Calculated properties

| crystal | space group | theory | remark | result | measured |
|---|---|---|---|---|---|
| AgBr | P42/mmc, tetragonal | hybrid DFT (HSE06) | - | formation enthalpy -0.42 eV/atom | AgBr (Fm-3m): formation enthalpy -100.4 kJ/mol, or -0.5203 eV/atom (298.15 K) |
| TlInCl2 | Pnma, orthorhombic | r2SCAN+rVV10 | - | formation enthalpy -1.10 eV/atom | - |
| SmLuO3 | P21/m, monoclinic | DFT (PBE) | 4f moments left out | magnetic moment 0.00 μB per atom | - |
| full-Heusler Fe2TiSi | - | DFT (r2SCAN) | - | calculated density 6.93 g cm⁻³; decomposition energy (negative if stable) -37 meV per atom; atomisation energy per atom 5.20 eV/atom | - |
| Sr(ClO4)2 | C2/m | DFT (r2SCAN) | - | formation enthalpy -0.69 eV/atom | Sr(ClO4)2 (phase not stated): formation enthalpy -762.69 kJ/mol (298 K) |
| RbMnF5 | P4/mmm, tetragonal | r2SCAN+U | - | average volume per atom 16.7 Å3/atom | - |
| SrNi2Pd3 | P6/mmm, hexagonal | DFT (r2SCAN) | - | magnetic moment 0.35 μB per atom | - |
| Cs3NiO2(O2)2 | C2/c, monoclinic | PET-OMat, harmonic, on a structure that the potential relaxed and DFT didn't | - | MLIP-predicted lowest ω_opt(Γ) (< 0 if imaginary) 25 1/cm; highest zone-centre mode wavenumber from an ML force field neglecting LO/TO splitting 1161 1/cm; lowest cell-doubling zone-boundary phonon frequency (MLIP, imaginary modes shown as negative) -10 1/cm; highest phonon frequency from a machine-learned interatomic potential 1161 1/cm | - |
| Pd2BeAl | Fm-3m, cubic | DFT (r2SCAN) | - | average volume per atom 12.8 Å3/atom | - |
| Cr2RuO6 | P42/mnm, tetragonal | DFT (PBE) | - | shear modulus μ 96 GPa; Young's modulus 252 GPa | - |
| LiCu3Se3 | C2/m, monoclinic | r2SCAN+rVV10 | - | calculated density 5.79 g cm⁻³; decomposition energy (negative if stable) 11 meV per atom; atomisation energy per atom 3.59 eV/atom; density of states at the Fermi energy 0.45 per eV per atom | - |
| K4CrMoO8 | P21/m, monoclinic | DFT (r2SCAN) | - | magnetic moment 0.00 μB per atom | - |
| LuNpN2 | P4/nmm, tetragonal | DFT (r2SCAN) | - | average volume per atom 14.3 Å3/atom | - |
| Cs2HfF6 | P-3m1, trigonal | PBE0 | - | formation enthalpy -3.60 eV/atom | - |
| Ta3Ni4Rh2Ga3 | I4/mmm, tetragonal | DFT (r2SCAN) | - | average volume per atom 13.6 Å3/atom | - |
| Cs2CoO3 | Cmce, orthorhombic | r2SCAN+U | - | average volume per atom 21.7 Å3/atom | - |